DFT results

[LAK on r2SCAN geometries] glassy InGaZnO4, H atom (neighbours Zn at 1.71 Å (which has 4 O), Ga at 1.80 Å (4 O); nearest O at 2.43 and 2.44 Å) at interstitial H (charge -1; as H on metal; nearest metals Zn at 1.7 Å, Ga at 1.8 Å, Zn at 2.7 Å, Ga at 2.9 Å and Zn at 3.0 Å) (remark: such values missed their lab check, which had only other elements; a learned potential made the glass; usually not the lowest form at this charge; the sign means little, as η is near 1): ²H quadrupole coupling constant C_Q = 0.038 MHz, asymmetry parameter of the nuclear quadrupole interaction = 0.89
[HSE06 on r2SCAN geometries] amorphous In-Ga-Zn-O (In:Ga:Zn = 4:2:3), O atom (neighbours Zn at 2.02 Å (which has 5 O), In at 2.09 Å (4 O), In at 2.32 Å (5 O), In at 2.33 Å (5 O); 2.53 Å from the defect) at an O vacancy (charge +2; the missing O was bonded to 1 In, 1 Ga and 1 Zn; nearest metals Zn at 2.1 Å, Ga at 2.4 Å, In at 2.5 Å, In at 3.0 Å and Zn at 3.0 Å) (remark: such values missed their lab check; a learned potential made the glass): ¹⁷O QCC (C_Q) = -3.85 MHz, asymmetry parameter of the nuclear quadrupole interaction = 0.36
[r2SCAN+rVV10] polar orthorhombic (Pca21) HfO2 with Al on 12.5% of the cation sites and compensating vacancies on 3.12% of the O sites, with the dopants filling adjacent cation planes in turn, normal to the polar phase's a axis, stress-free, Hf28Al4O62 cell (remark: not checked against measurements): one third of the trace of the optical dielectric tensor = 4.48
[ωB97X-D3(BJ)] gaseous PtCl2, name: platinum dichloride: harmonic wave number ν̃ of vibration 1 of 4 in order of increasing energy = 75 1/cm, harmonic wave number ν̃ of vibration 2 of 4 in order of increasing energy = 75 1/cm, harmonic wave number ν̃ of vibration 3 of 4 in order of increasing energy = 412 1/cm, harmonic wave number ν̃ of vibration 4 of 4 in order of increasing energy = 437 1/cm
[LAK on r2SCAN geometries] Se-doped GaAs (F-43m, 6.9×10²⁰ cm⁻³, 3.12% of As sites substituted), non-SOC calculation, ordered array of neutral impurities, host at its undoped r2SCAN lattice constants (remark: the same calculation in HSE06 missed its lab check; the sampled k-points may miss some valleys): absorption-edge upshift ΔE (undoped host + jellium, same electron concentration n) = 0.636 eV, m*_e,opt of the undoped host at matched carrier density with jellium compensation = 0.211 m_0, unscreened plasma frequency of the undoped host with the same number of electrons in a jellium background = 2.12 eV
[PBEsol] lacunar spinel Ta4GaSe8, structure optimized with r2SCAN: ballistic conductance per unit area across the (001) plane = 0.161 ×10¹⁵ S/m², ballistic conductance per unit area across the (110) plane = 0.153 ×10¹⁵ S/m², ballistic conductance per unit area across the (111) plane = 0.147 ×10¹⁵ S/m²
[r2SCAN] lithium niobium oxide LiNbO3 (R3c), LiNbO3-type, uniaxial strain perpendicular to (11-20), lateral lattice parameters fixed: initial uniaxial-strain modulus = 210 GPa
[r2SCAN+rVV10] α-cristobalite SiO2(101) with 4.9 single silanols per nm², reaction O-H* + SiH3(NMe2) → O-SiH3* + HNMe2 (first ligand exchange), 1.63 nm² cell (remark: so low a frequency is only rough): lower bound on the magnitude of the TS imaginary frequency = 93 1/cm